DFT results

* Sc4RhAu2Ga [R-3m], at 4.5 GPa: vdW-DF3-opt1 electronic density of states near the Fermi level (within about 0.2 eV) 0.652 states/eV per atom
* tetragonal Cu₈Al [I4/mmm]: rMS-RPBEl electronic density of states near the Fermi level (within about 0.2 eV) 0.325 states/eV per atom
* monoclinic NaAuTe₂ [C2/m]: SOGGA electronic density of states near the Fermi level (within about 0.2 eV) 0.184 states/eV per atom, mean magnitude of the group velocity on the Fermi surface 8.372 10⁵ m/s
* orthorhombic ordered Ta₀.₆Nb₀.₄C [Immm], (010) in-plane biaxial strain of +1.5%: r²SCAN-L electronic density of states near the Fermi level (within about 0.2 eV) 0.354 states/eV per atom
* tetragonal Hf₅Te₄ [I4/m], applied [001]–[100] shear of +1.5%: LDA electronic density of states near the Fermi level (within about 0.2 eV) 0.559 states/eV per atom
* rhombohedral Ru₃Ge₄ [R3̄m]: r²SCAN-L (remark: doubtful: the average over energy may be far from the value at the Fermi level itself, and can even change the other way) electronic density of states near the Fermi level (within about 0.2 eV) 0.524 states/eV per atom
* trigonal PbHg₂Te₃ [P3̄m1], pressurized to 1 GPa: r²SCAN electronic density of states near the Fermi level (within about 0.2 eV) 0.286 states/eV per atom
* trigonal LaYZn₂Ga₂ [P3̄m1], in the SrYZn₂Ga₂ lattice: r²SCAN electronic density of states near the Fermi level (within about 0.2 eV) 0.443 states/eV per atom
* tetragonal Ca₂TaPt₄Si₃ [P4̄m2]: r²SCAN electronic density of states near the Fermi level (within about 0.2 eV) 0.654 states/eV per atom
* orthorhombic TiNb₂ [Cmcm], (100) in-plane biaxial strain of -1%: GGA-PBEsol electronic density of states near the Fermi level (within about 0.2 eV) 1.488 states/eV per atom, strain energy 2.156 meV atom⁻¹, average of the two in-plane principal stresses (tension taken as positive) -2.130 GPa
* rhombohedral V₂Cr₃Ru [R3̄m], in the Ta₂Cr₃Ru lattice: LDA electronic density of states near the Fermi level (within about 0.2 eV) 1.826 states/eV per atom, maximum spin magnetic moment on a single atom 0.001 Bohr magnetons
* MnRh5Cu2 [I4/mmm], -0.8% biaxial strain in the (100) plane: HSE electronic density of states near the Fermi level (within about 0.2 eV) 0.640 states/eV per atom, near-EF spin polarization 28.35 %, maximum spin magnetic moment on a single atom 4.225 Bohr magnetons
* rhombohedral Ca₂PbBiO₆ [R3], (101̄0) in-plane biaxial strain of -1%: r²SCAN electronic density of states near the Fermi level (within about 0.2 eV) 0.188 states/eV per atom, strain energy 1.811 meV atom⁻¹, average of the two in-plane principal stresses (tension taken as positive) -1.752 GPa
* FePdS2 [P-6m2], at 4 GPa: HISS electronic density of states near the Fermi level (within about 0.2 eV) 0.270 states/eV per atom, near-EF spin polarization 64.99 %, maximum spin magnetic moment on a single atom 3.145 Bohr magnetons
* SrPdCu4 [P-6m2], +1.5% biaxial strain in the (0001) plane: HSE electronic density of states near the Fermi level (within about 0.2 eV) 0.212 states/eV per atom
* tetragonal NaAlSi [P4/nmm], (001) in-plane biaxial strain of -2%: GGA-PBEsol electronic density of states near the Fermi level (within about 0.2 eV) 0.174 states/eV per atom, strain energy 6.751 meV atom⁻¹, average of the two in-plane principal stresses (tension taken as positive) -2.440 GPa
* cubic TaCoNiPt [F4̄3m]: v2-sregTM electronic density of states near the Fermi level (within about 0.2 eV) 0.626 states/eV per atom, mean magnitude of the group velocity on the Fermi surface 3.021 10⁵ m/s
* trigonal BaCdIrZn₆ [P3m1]: HSE electronic density of states near the Fermi level (within about 0.2 eV) 0.373 states/eV per atom
* trigonal BaIrPbO₆ [P312]: r²SCAN electronic density of states near the Fermi level (within about 0.2 eV) 0.213 states/eV per atom, near-EF spin polarization 87.34 %, maximum spin magnetic moment on a single atom 1.497 Bohr magnetons
* monoclinic ZnAsP [C2], in the HgAsP lattice: GGA-PBEsol (remark: doubtful) electronic density of states near the Fermi level (within about 0.2 eV) 0.328 states/eV per atom
* orthorhombic Y₃Ge₇ [Cmmm], under biaxial strain of +3.6% in the (001) plane, other dimensions fixed: GGA-PBEsol electronic density of states near the Fermi level (within about 0.2 eV) 0.412 states/eV per atom, strain energy 27.17 meV atom⁻¹, average of the two in-plane principal stresses (tension taken as positive) 5.688 GPa
* LuNiZn4 [F-43m]: r²SCAN electronic density of states near the Fermi level (within about 0.2 eV) 0.588 states/eV per atom
* rhombohedral Ti₃Se₅Te [R3]: N12 electronic density of states near the Fermi level (within about 0.2 eV) 0.402 states/eV per atom
* orthorhombic Ti₂TaAl₃ [Cmmm], uniaxial ε_[100] = -3.6%, ε⊥ = 0: LDA electronic density of states near the Fermi level (within about 0.2 eV) 0.688 states/eV per atom
* rhombohedral MnPdS₂ [R3̄m]: WC electronic density of states near the Fermi level (within about 0.2 eV) 0.558 states/eV per atom, mean magnitude of the group velocity on the Fermi surface 3.101 10⁵ m/s, near-EF spin polarization 35.73 %, maximum spin magnetic moment on a single atom 1.920 Bohr magnetons
* orthorhombic Hf₂VSi₂Ge [Cmmm]: HSE electronic density of states near the Fermi level (within about 0.2 eV) 0.416 states/eV per atom
* orthorhombic Ba₂RhPdSn₄ [Amm2], (100) in-plane biaxial strain of -1.5%: vdW-DF-C09 (remark: doubtful: the k-mesh, or the interpolation on it, may be too coarse) electronic density of states near the Fermi level (within about 0.2 eV) 0.449 states/eV per atom
* monoclinic Pt₂Hg₃Se₂Te₃ [C2/m]: r²SCAN electronic density of states near the Fermi level (within about 0.2 eV) 0.451 states/eV per atom
* rhombohedral RuPt₂AgCu₄ [R3̄m]: r²SCAN electronic density of states near the Fermi level (within about 0.2 eV) 0.495 states/eV per atom, near-EF spin polarization -55.82 %, maximum spin magnetic moment on a single atom 1.724 Bohr magnetons
* tetragonal CsAuF₄ (cesium tetrafluoroaurate) [P4/mmm]: WC electronic density of states near the Fermi level (within about 0.2 eV) 0.156 states/eV per atom
* FeNi5 [P-62m]: PBEsol+SOC electronic density of states near the Fermi level (within about 0.2 eV) 1.056 states/eV per atom, maximum spin magnetic moment on a single atom 2.700 Bohr magnetons, highest atom-resolved orbital moment mL in absolute value 0.046 Bohr magnetons
* tetragonal RuRhCo₂Al₄ [I4/mmm], (001) in-plane biaxial strain of -0.75%: GGA-PBEsol electronic density of states near the Fermi level (within about 0.2 eV) 0.278 states/eV per atom, strain energy 1.713 meV atom⁻¹, average of the two in-plane principal stresses (tension taken as positive) -3.041 GPa